Calculated properties

* lithium aluminum disulfide [P3m1, no. 156]: DFT (PBEsol) lowest zone-centre optic mode frequency (negative when imaginary) 154.0 cm^-1, mean high-frequency relative permittivity 5.330, mean phonon thermal conductivity κ_ph at a temperature of 300 K 8.626 W/mK, basal-plane (⊥ c) lattice thermal conductivity at T = 300 K 10.42 W/mK, κ_ph ∥ c at 300 K 5.046 W/mK, mean κ_lat of the monoisotopic crystal at T = 300 K 8.676 W/mK
* CdPbF₆ [R3̄, no. 148], same cell size and shape as CdRhF₆: DFT (PBEsol) (remark: without LO-TO splitting) top zone-centre optical mode 535 cm^-1
* BaPd2Ga [R-3m]: HSE06 hybrid DFT average volume per atom 23.8 Å3/atom
* MgAsPN₄ [Cc, no. 9]: PET-MAD-S 1.6 (machine-learned potential) ΔE_f -0.36 eV per atom
* CaCu₂Si [P6₃/mmc, no. 194]: HSE06 hybrid DFT calculated band gap 0.00 eV
* InAlB₂N₄ [Pmm2, no. 25]: evGW@r²SCAN calculated band gap 3.71 eV
* CdZn₃SSe₃ [P3m1, no. 156]: r2SCAN meta-GGA calculated direct band gap 1.377 eV
* Bi2Sb4O8Te [P-1]: HSE06 hybrid DFT calculated direct band gap 2.415 eV
* Ba₂SeH₂ [I4/mmm, no. 139], same cell size and shape as Sr₂SeH₂: SCAN calculated direct band gap 2.300 eV
* Mn [R-3m], at 10 GPa: DFT (PBEsol) (remark: without LO-TO splitting) top zone-centre optical mode 315 cm^-1
* LaSeO [I4/mmm, no. 139]: PBEsol0 calculated band gap 2.80 eV
* NaAgBr₂ [R3̄m, no. 166]: DFT (PBEsol) lowest zone-centre optic mode frequency (negative when imaginary) 61.99 cm^-1, mean high-frequency relative permittivity 4.166, n_avg (long-wavelength limit, mean over directions) 2.041, birefringence (n_e − n_o) -0.092
* Ca₂CdTe₃ [P3̄m1, no. 164]: r2SCAN meta-GGA density 5.123 g/cm³, average nearest-neighbor distance ⟨d_NN⟩ 3.122 Å, unit-cell parameter a 4.451 Å, unit-cell parameter c 10.87 Å, average Cd-site bond length (6 nearest neighbors) 3.072 Å
* Bi4Se4IBr2Cl [Cm]: HSE06+D3(BJ) orientationally averaged effective hole mass (harmonic average) 1.691 m0, isotropic shear modulus μ (Hill approximation) 12.12 GPa, VRH Young's modulus 31.12 GPa, highest Gamma-point phonon wavenumber of the calculated cell 189.9 cm^-1, energy of mixing ΔE_mix (reference states: Bi₂Se₂IBr and Bi₂Se₂BrCl, both in space group Pm) 4.449 meV atom⁻¹, isotropic Poisson ratio (VRH) 0.284
* TiV₅ [P3̄m1, no. 164]: AM05 density of states N(E) averaged over approximately E_F ± 0.2 eV 1.740 states/eV per atom
* Ba₂N₂Cl [C2/c, no. 15]: PET-OMAD-S (machine-learned potential) ΔE_f -1.31 eV per atom